Computed values

r2SCAN+rVV10 gives (001)-oriented polar orthorhombic Hf₀.₅Zr₀.₅O₂ (space group Pca2_1) between short-circuited titanium-terminated TiN(111) electrodes (8 cation planes thick, ordered alloy, rock-salt TiN strained to fit the film, abrupt single-domain model, polarization counted from cubic fluorite, with Ru in place of the metal of the electrode's first plane at its top interface, polarized away from the top interface) (remark: the same calculation in HSE06 missed its lab check; the film became distorted at an interface) an electron barrier Φ_e at the interface with negative bound polarization charge of 1.34 eV, an electron Schottky barrier height with polarization pointing toward the interface of 0.37 eV, a hole SBH at the interface on the tail side of the polarization vector of 3.23 eV and a Φ_p (P pointing toward the interface) of 4.20 eV.